1. In$_2$SeS (P$\bar{6}$m2, no. 187), [11$\bar{2}$0] axis strained uniaxially by -1.5%: PBE+D3(BJ) computed smallest direct gap 0.601 eV